First-principles data

Ba$_3$Sb$_2$ [R$\bar{3}$c, #167] | r2SCAN+rVV10 | volume 51.2 Å³ per atom
TlMnScS3 [Cmcm] | r2SCAN | volume 22.9 Å³ per atom
NiMgAs [R$\bar{3}$m, #166] | r2SCAN | volume 15.5 Å³ per atom
In$_3$ZnAg [P2$_1$/m, #11] | r2SCAN | volume 22.7 Å³ per atom
Ga$_3$ZnNi$_4$ [P4/mmm, #123] | r2SCAN | volume 11.8 Å³ per atom
VNa$_2$CsSe$_4$ [I$\bar{4}$2m, #121] | r2SCAN+rVV10 | volume 31.0 Å³ per atom
Al$_4$NiCo$_3$ [P4/mmm, #123] | r2SCAN | volume 11.5 Å³ per atom
Ag$_2$BaSiSe$_3$S [Cm, #8] | r2SCAN+rVV10 | volume 24.9 Å³ per atom
Al$_3$MgLa [I$\bar{4}$m2, #119] | r2SCAN | volume 22.4 Å³ per atom
Y$_4$TeSe$_2$S [P2/m, #10] | r2SCAN | volume 24.7 Å³ per atom
In$_4$Mg$_2$Ca$_3$ [C2/m, #12] | r2SCAN | volume 26.9 Å³ per atom
AlCoLa [P2$_1$/c, #14] | r2SCAN | volume 21.1 Å³ per atom
Cu$_3$Na$_4$KF$_{12}$ [Im$\bar{3}$, #204] | r2SCAN | volume 12.9 Å³ per atom
MgSc$_2$Sb$_2$ [P4/mbm, #127] | r2SCAN | volume 23.6 Å³ per atom
SnMnAc$_2$O$_6$ [C2/m, #12] | r2SCAN+U | volume 14.1 Å³ per atom
PuCe$_2$Na$_3$S$_6$ [C2/m, #12] | r2SCAN | volume 24.6 Å³ per atom
Ga$_5$PdCo$_4$ [P4/mmm, #123] | r2SCAN | volume 12.2 Å³ per atom
Pr2H4S [R-3m] | r2SCAN | volume 14.0 Å³ per atom
ordered Ba$_{0.5}$Ca$_{0.5}$Se [R3m, #160] | r2SCAN+rVV10 | volume 30.5 Å³ per atom
CrInSe$_2$ [R3m, #160] | r2SCAN | volume 22.8 Å³ per atom
Sc2Au [Pnma] | r2SCAN | volume 21.3 Å³ per atom
Ti$_2$Sc$_2$C$_3$ [C2/m, #12] | r2SCAN | volume 13.0 Å³ per atom
ScLa [Cmcm, #63] | r2SCAN | volume 31.9 Å³ per atom
Sc$_2$TbRb$_3$Se$_6$ [C2/m, #12] | r2SCAN+rVV10 | volume 28.2 Å³ per atom
MoTa$_7$ [C2/m, #12] | r2SCAN | volume 17.7 Å³ per atom
Pt$_3$MnSr$_2$Ge$_4$ [P$\bar{4}$m2, #115] | r2SCAN | volume 19.8 Å³ per atom
Bi2ZnSe4 [C2/m] | r2SCAN+rVV10 | volume 26.1 Å³ per atom
ScNi2Zn4 [I4/mmm] | r2SCAN | volume 13.6 Å³ per atom
Au$_3$PtZr$_2$ [P4mm, #99] | r2SCAN | volume 18.4 Å³ per atom
Ir$_3$FeCa$_2$Si$_4$ [P$\bar{4}$m2, #115] | r2SCAN | volume 16.6 Å³ per atom
SrTl$_2$SiO$_4$ [Pmn2$_1$, #31] | r2SCAN+rVV10 | volume 18.9 Å³ per atom
Ti3Mo3Ga2 [R32] | r2SCAN | volume 15.5 Å³ per atom